Computed values

elementary step Si3H8* → SiH3SiHSiH3* + H* on the Si-precovered (15.8 per nm²) Si-terminated PtSi(011) surface, axes b < a < c, slab area 1.58 × 10⁻¹⁴ cm² per cell
functional: RPBE//rev-vdW-DF2
remark: not checked against measurements; the surface itself rearranges; the layer rearranges into a lower form than its reference; an adsorbed state may be short-lived; the search may have missed a lower arrangement of the layer
energy of reaction with all species adsorbed separately: -1.22 eV

reaction cyclo[C(CH2CH3)CH2CH2CHCH]* → EtCpH* + H* on Al-terminated NiAl(100), EtCpH: 1-ethylcyclopentadiene
functional: optB88-vdW//rev-vdW-DF2
remark: not checked against measurements
energy of reaction with all species adsorbed separately: -0.52 eV

elementary step Al(CH3)2Cl(ads) + CuCl(ads) → Al(CH3)2Cl2(ads) + Cu(ads) on η2-CuAl(001) (Al/Cu termination, axes b < c < a)
functional: RPBE//rev-vdW-DF2
remark: this method puts whole depositions too far uphill
energy of reaction with all species adsorbed separately: 0.30 eV

H loss from adsorbed SiH3Cl to give SiH2Cl* and H* on Ni/Si-terminated NiSi(111) with 7.8 atoms/nm² of predeposited Ni, slab area 1.16 × 10⁻¹⁴ cm² per cell
functional: r²SCAN+rVV10//rev-vdW-DF2
remark: not checked against measurements; an adsorbed state may be short-lived; it may split as it lands
energy of reaction with all species adsorbed separately: -1.04 eV

reaction Al(N(CH3)2)2(dmap)* → Al(N(CH3)2)2* + dmap* on Al-terminated Ni2Al3(10-11), dmap: 1-dimethylamino-2-propoxide
functional: r²SCAN+rVV10//rev-vdW-DF2
remark: this method puts whole depositions too far uphill
energy of reaction with all species adsorbed separately: -0.20 eV

Mo(NH2)(PF3)(ad) → Mo(NH)(PF3)(ad) + H(ad) on β-Mo2N(001) (Mo/N-terminated)
functional: optB88-vdW//rev-vdW-DF2
remark: this method puts whole depositions too far uphill
energy of reaction with all species adsorbed separately: -0.01 eV

SrTiO3 with an amorphous structure, reaction Ti-O + HF → Ti-F + H-O of one molecule with one Ti-O bond, one scissile bond (1.8 Å, chosen for a low TS), attacked Ti center bound to 5 O, leaving-group O to 1 Ti and 3 Sr at 100°, 100° and 106° to the scissile bond
functional: r²SCAN on r²SCAN+rVV10 geometries
remark: the same calculation in r2SCAN+rVV10 missed its lab check on reaction energies; a learned potential made the glass; other bonds change too; the search is unsure in glasses with a metal; the molecule falls apart with no barrier; the attacked bond doesn't fully break
product-state energy with the free molecule plus empty glass as the zero of energy (negative = more stable): -1.55 eV

reaction Ir(EtCp)(cod)* + O* → Ir(cyclo[CCH2CH2CHCHCH2CH2CH])(EtCp)* + OH* on Ir(100), cod: 1,5-cyclooctadiene
functional: RPBE//rev-vdW-DF2
remark: this method puts whole depositions too far uphill; an adsorbate's ring lies on the surface, and has nearly left its metal
energy of reaction with all species adsorbed separately: -1.82 eV